formula	symmetry	theory	heat of formation [eV/atom]	lab value
triclinic Hf2Ba5S11	No. 1	r²SCAN+rVV10	-2.00	-
CaLa2SnO6	R-3	HSE06	-2.90	-
orthorhombic Bi4Y2O8Te	No. 65	r²SCAN+rVV10	-2.10	-
hexagonal TaN	No. 189	revTPSS	-1.22	TaN (phase not stated): formation enthalpy = -59 kcal/mol, or -1.28 eV/atom (298 K)
monoclinic CuNd2CsSe4	No. 12	HSE06	-1.69	-
orthorhombic NiZr2Si4SbTe	No. 65	r2SCAN	-0.62	-
orthorhombic Cu2HfSi2	No. 63	r2SCAN	-0.36	-
tetragonal Sn3Ba4O10	No. 139	HSE06	-2.32	-
rhombohedral Nb3BiLi3Na9O16	No. 160	r2SCAN	-2.22	-
Co3Pt	Pm-3m	r2SCAN	-0.08	-
monoclinic Nb9Cr3S16	No. 12	r2SCAN	-1.25	-
monoclinic IrNiGe2	No. 4	r²SCAN+rVV10	-0.14	-
tetragonal ZnHg3Te4	No. 121	r²SCAN+rVV10	-0.25	-
tetragonal AgLiKSbSe4	No. 82	r²SCAN+rVV10	-0.69	-
orthorhombic Pt3Ni2Ta4	No. 44	r2SCAN	-0.50	-
tetragonal Cd2FeTi2	No. 139	r2SCAN	-0.09	-
tetragonal Ta14O17	No. 139	r2SCAN	-2.31	-
orthorhombic AlLu3O6	No. 36	r2SCAN	-3.71	-
LiZn3GaO5	Pna21	HSE06	-1.76	-
monoclinic NbAlS2I5	No. 12	rev-vdW-DF2	-0.65	-
monoclinic AlLaSr2O5	No. 5	r²SCAN0	-3.34	-
tetragonal Pt4Mn	No. 87	r2SCAN	-0.35	-
monoclinic Zr2N2Po	No. 15	r2SCAN	-1.54	-
tetragonal Nb16RbSi4Te16	No. 83	r²SCAN+rVV10	-0.74	-